Calculated properties

NH2 adsorbed on fluorinated hexagonal La2O3(0001), with 15.0 F per nm², coverage 0.83 per nm², intact by r2SCAN+rVV10 (remark: one of several forms of this termination; the surface is metastable, as it has a lower form) => shortest N(adsorbate)-La(surface) bond length 2.68 Å, largest N-H bond length change, adsorbed minus free molecule -0.004 Å
gaseous Mo(HCOO)F4 by ωB97X-D3(BJ) => permanent electric dipole moment (μ) 2.57 D
nickel monoaluminide (NiAl) (space group #221), [221] tensile deformation with full transverse and shear relaxation by RPBE (remark: past the first instability in r2SCAN) => true stress in tension at 10% strain 15.9 GPa, true stress in tension at 12.5% strain 17.8 GPa, true stress in tension at 15% strain 19.1 GPa, true stress in tension at 17.5% strain 19.5 GPa, true stress in tension at 20% strain 19.6 GPa, true stress in tension at 22.5% strain 19.3 GPa
aqueous cleavage of the Si-O bond of SiF-O at a corner of the cube Si8O12, whose other corners bear H (a cluster model of SiO2) by HF2⁻, 3 extra explicit H2O, [etchant] = 1 M, associative pathway by ωB97M-V/SMD//B3LYP-D4 (remark: this method missed its lab check) => electronic energy ΔE of the third reaction intermediate (adduct) measured from the separated reactants -57.3 kJ/mol, electronic energy of the fourth transition state (Si–O bond breaking) with respect to the isolated reactants -52.3 kJ/mol, electronic energy of the product complex relative to the isolated reactants -83.6 kJ/mol
amorphous oxide of Ga and Zn in the atomic ratio 1:1, random atom, no defects introduced by HSE06 ΔSCF on r2SCAN geometries (remark: not checked against measurements; a learned potential made the glass) => mean Ga 2p core-level binding-energy shift over 16 sites (relative to the Ga mean in the defect-free film) -0.02 eV, Ga 2p BE shift vs. the defect-free film's Ga mean (lowest of 16 sites) -0.40 eV, Ga 2p core-level binding energy shift relative to the Ga average in the defect-free film (maximum over 16 sites) 0.39 eV, 1-standard-deviation spread of the Ga 2p XPS chemical shift over 16 sites 0.22 eV, Ga 2p XPS binding-energy shift from the element's average in the defect-free film (mean over the 13 sites 4-fold coordinated by O) 0.00 eV, Ga 2p XPS binding-energy shift from the element's average in the defect-free film (mean over the 3 sites 5-fold coordinated by O) -0.12 eV
carbon (C) (space group #227), N_C-Sn_C, charge 0, spin 1/2, about Cs symmetry, nucleus: C with 4 C at 1.53 to 1.55 Å, 2.34 Å from the atom with the most spin, mean of 2 alike by hybrid DFT (HSE06) => carbon-13 contact hyperfine coupling 41.2 MHz, anisotropic ¹³C HFC A_aniso (A∥ = A_iso + 2A_aniso) 3.66 MHz, integrated spin magnetization in the atom's Voronoi volume 0.034 electrons, local s-channel spin population (PAW-sphere projection) 0.006 electrons, p-projected spin magnetization within the atom's PAW sphere 0.017 electrons
ordered Sc0.125Al0.875N (space group #8), Gd_Sc, ordered compound, μi set to the pure elements by rev-vdW-DF2 with HSE06 band edges (remark: the guest's 4f shell is frozen; not checked against measurements) => E_form (EF at midgap) 2.07 eV, ground-state defect charge for EF − EV = Eg/2 0.00 e
bare, unpassivated (001) surface of the C54 polymorph of TiSi2, F atom (bonded to Ti, and to Ti of the surface; one of 2 alike) of intact adsorbed TiF4, surface coverage 0.64 nm⁻² by r2SCAN+rVV10 (remark: the thin slab distorts; the surface is metastable, as it has a lower form) => internuclear distance of the fluorine-titanium bond 2.02 Å, length of the F-Ti bond to the substrate 1.96 Å, height above the topmost non-hydrogen atom of the adsorbate-free surface 2.0 Å
4H-carborundum, S_C-C_i, 4H polytype, charge +1, spin 1/2, on the hexagonal site of C, about C1 symmetry, nucleus: Si with 4 C at 1.86 to 1.89 Å, 2.25 Å from the atom with the most spin by r2SCAN on HSE06 geometries (remark: the isotropic part lacks core polarization) => ²⁹Si isotropic hyperfine coupling constant -26.2 MHz, axial component b of the ²⁹Si hyperfine tensor (A∥ = a + 2b) -2.23 MHz
HfO2/SiO2 on Si(001), O vacancy (charge 0; 4.5 Å into the amorphous HfO2 from the SiO2/HfO2 interface nearest the channel's upper face; nearest its centre are Hf at 1.8 Å, Hf at 1.9 Å and O at 2.2 Å) in a stack by PBEsol on HSE06 geometries (remark: atoms' shifts narrowly missed their lab check; one small model of the interface) => defect-induced initial-state ΔEB(O 1s) for one atom at a distance of 3.9 Å from the defect center -0.03 eV, defect-induced O 1s XPS binding energy shift in the initial-state approximation for the one atom of the lower-valued of 2 types located 4.0 Å from the center of the defect -0.03 eV, initial-state O 1s BE shift due to the defect for the atom with the higher of 2 distinct values 4.0 Å from its center 0.17 eV, defect-induced initial-state ΔEB(Hf 4f) for one atom at a distance of 4.0 Å from the defect center -0.05 eV
TaC (space group Fm-3m), in shear on (111) along [11-2], other stresses relaxed by DFT (PBEsol) (remark: past the first instability in r2SCAN) => shear force per unit deformed area at 35% shear strain 55.4 GPa, shear force per unit deformed area at 38.5% shear strain 58.1 GPa, shear force per unit deformed area at 42% shear strain 59.8 GPa, shear force per unit deformed area at 45.5% shear strain 60.8 GPa, shear force per unit deformed area at 49% shear strain 61.0 GPa, shear force per unit deformed area at 52.5% shear strain 60.1 GPa
tungsten(IV) selenide (WSe2), selenium recoil atom, 2H, bonded to 3 W, 150 atoms at 0 K, r2SCAN+rVV10 lattice, kick [0.7 0.3 -1 0.48], 31° off bond, 0.9 Å impact parameter with the Se atom 4.6 Å ahead, one run after a 67.5 eV kick by r2SCAN molecular dynamics => displacement of the primary knock-on atom from its lattice site at 698.21 fs 3.07 Å, displacement of the primary knock-on atom from its lattice site at 1039.66 fs 3.22 Å, displacement of the primary knock-on atom from its lattice site at 1561.57 fs 3.39 Å
interstitial H near the SiO2/4H-SiC interfaces on both polar faces (model 3), 4.7 Å into the 4H-SiC from interface 2, the C face, (000-1), of 4H-SiC against SiO2, bonded to 1 C at charge +1, bonded to 3 Si at charge -1 by hybrid DFT (HSE06) (remark: one site in one model; this method missed its lab check; includes rebonding) => ΔQ = (Σ mi ΔR_i²)^½ between charge states +1 and -1 2.4 amu^½ Å
elemental ruthenium (Ru) (space group #194), (0001) cleavage through a layer of substitutional Y on Ru sites, 1 Y per 4 primitive in-plane unit cells (planar density 3.95 × 10¹⁴ cm⁻²), electrically neutral cell, fracture plane between layers initially 2.13 Å apart by PBEsol on rescaled r2SCAN geometries (remark: the same calculation in r2SCAN missed its lab check) => change in relaxed ideal work of fracture per Y atom (energy at the new surface minus that in the bulk, negative if embrittling) -2.85 eV, relative shift of the relaxed separation work from the pure-crystal value -29.7 %
hydroxylated (0001) surface of α-Al2O3 at a bridging OH coverage of 15.3 nm⁻², those unreacted O-H bonds that were held in place (16 per cell) around the step O-H* + Hf(OMe)4 → O-Hf(OMe)3* + MeOH, 1.4 nm² per periodic cell by finite-field PBEsol (remark: not checked against measurements; the product may have lower forms; each bond is taken as a local mode) => post-reaction IR intensity summed over their stretching modes, with the field perpendicular to the surface 95 km/mol
amorphous oxide of In and Ga in the atomic ratio 1:2, random atom, no defects introduced by r2SCAN ΔSCF (remark: not checked against measurements; a learned potential made the glass) => mean O 1s core-level binding-energy shift over 64 sites (relative to the O mean in the defect-free film) -0.02 eV, O 1s BE shift vs. the defect-free film's O mean (lowest of 64 sites) -0.87 eV, O 1s core-level binding energy shift relative to the O average in the defect-free film (maximum over 64 sites) 1.11 eV, 1-standard-deviation spread of the O 1s XPS chemical shift over 64 sites 0.44 eV, O 1s XPS binding-energy shift from the element's average in the defect-free film (mean over the 12 sites 3-fold coordinated by Ga) 0.33 eV, O 1s core-level binding energy shift relative to the O average in the defect-free film, averaged over the 16 sites bonded to 2 In and 1 Ga -0.23 eV